Formula, Case, Method, Remark, Result
Janus S–W–Te monolayer (H-WSTe) placed S face down on single-layer WSe2 with the AbA CbC stacking pattern, "sites labeled bottom to top, uppercase for anions and lowercase for cations, strained to the same lattice parameter", HSE06-D3(BJ) on r²SCAN+rVV10 geometries, "not checked against measurements; sensitive to the layer spacing, which this method didn't relax", energy relative to AbA BaB stacking 13.17 meV per unit cell
a bilayer of WSSe (Se-W-S from the bottom) on MoSSe (S-Mo-Se from the bottom) midway between AbA BaB and AbA CbC stacking, "sites lettered from the bottom, anions in capitals, strained to a common lattice", LDA, not checked against measurements, energy relative to AbA BaB stacking 34.35 meV per unit cell; interlayer spacing between the facing atomic planes 3.297 Å; electrostatic potential step (vacuum above minus below) 53.8 mV
a bilayer of H-WSTe (S-W-Te from the bottom) on MoSe2 midway between AbA BaB and AbA CbC stacking, "sites lettered from the bottom, anions in capitals, strained to a common lattice", HSE06-D3(BJ) on r²SCAN+rVV10 geometries, "not checked against measurements; sensitive to the layer spacing, which this method didn't relax", energy relative to AbA BaB stacking 28.18 meV per unit cell
a bilayer of MoSSe (S-Mo-Se from the bottom) on MoSe2 with its upper layer shifted 7/12 of the cell's long diagonal from AbA AcA stacking, "sites lettered from the bottom, anions in capitals, strained to a common lattice, AbA BaB is at 1/3", r²SCAN+rVV10, not checked against measurements, energy relative to AbA BaB stacking 19.89 meV per unit cell; interlayer spacing between the facing atomic planes 3.257 Å; electrostatic potential step (vacuum above minus below) 636.4 mV
a bilayer of WSSe (Se-W-S from the bottom) on MoSe2 in AbA CbC stacking, "sites lettered from the bottom, anions in capitals, strained to a common lattice", RPA@PBEsol on r²SCAN+rVV10 geometries, "not checked against measurements; sensitive to the layer spacing, which this method didn't relax", energy relative to AbA BaB stacking 24.64 meV per unit cell
bilayer of WSSe (S-W-Se from the bottom) on WSe2 midway between AbA BaB and AbA CbC stacking, "sites labeled bottom to top, uppercase for anions and lowercase for cations, strained to the same lattice parameter", optB86b-vdW, not checked against measurements; sensitive to the choice of valence shells, energy relative to AbA BaB stacking 22.19 meV per unit cell; interlayer spacing between the facing atomic planes 3.255 Å
a bilayer of WSSe (S-W-Se from the bottom) in AbA CbC stacking, "sites lettered from the bottom, anions in capitals", optB86b-vdW, not checked against measurements; sensitive to the choice of valence shells, energy relative to AbA BaB stacking 21.18 meV per unit cell; interlayer spacing between the facing atomic planes 3.226 Å
a bilayer of H-MoSTe (S-Mo-Te from the bottom) on MoSe2 in AbA CbC stacking, "sites lettered from the bottom, anions in capitals, strained to a common lattice", r²SCAN+rVV10, not checked against measurements, energy relative to AbA BaB stacking 8.78 meV per unit cell; interlayer spacing between the facing atomic planes 3.150 Å; electrostatic potential step (vacuum above minus below) 1412.2 mV; interlayer shear mode of rigid layers 15.0 cm-1; interlayer breathing mode of rigid layers 27.3 cm-1; electron transfer from the lower layer to the upper 3.86 ×10¹² cm⁻²